r²SCAN gives strontium calcium oxide (SrCaO₄) (C2) an electron effective mass m* of 1.16 mₑ.

GGA-PBEsol gives HfIr₂In intermetallic (I4/mmm) a Debye temperature from elastic constants of 323.2 K.